diamond cubic elemental silicon, In(Si)-In(Si) complex, charge -1, spin 1/2, about D3d symmetry, nucleus: Si with 4 Si at 2.34 to 2.37 Å, 3.71 Å from the atom with the most spin, mean of 6 alike
functional: HSE06
remark: the isotropic part lacks core polarization
²⁹Si A-tensor principal component of least magnitude: -15.2 MHz
²⁹Si A-tensor principal component of second-largest magnitude: -15.9 MHz
²⁹Si HF tensor principal value Aii (largest in magnitude): -24.4 MHz